DFT results

Calculations on a Hf atom (in C6H17HfN2O; bonded to O and 2 N, and to 3 O of the surface) of the adsorbed product of the step O-Hf(NEtMe)3* + H2O → O-Hf(NEtMe)2(OH)* + HNEtMe (earlier: Hf(NEtMe)4 binds at O-H and loses NEtMe as HNEtMe) on amorphous HfO2 with 6.7 OH groups/nm² (adsorption density 0.84 nm⁻²) with PBEsol ΔSCF on r2SCAN+rVV10 geometries (remark: not checked against measurements; one small patch, and a learned potential made the glass; the product may have lower forms; less sure for a transition metal in a compound) yield a shift in Hf 4f7/2 binding energy from that of Hf with 4 N nearest neighbours in Hf(NEtMe)4 vapour of -0.28 eV.